Calculated properties

[DFT-HSE06] orthorhombic Ta3N5, Ta-site Cu, Wyckoff position 8f, coordinated by 6 N at 2.09 Å on average (remark: less sure for a partly filled d or f shell; this method missed its lab check): (2+/1+) charge transition level above the VBM = 0.87 eV, (2+/1+) charge transition level below the CBM = 1.40 eV, (1+/3-) charge transition level above the VBM = 1.36 eV, (1+/3-) charge transition level below the CBM = 0.91 eV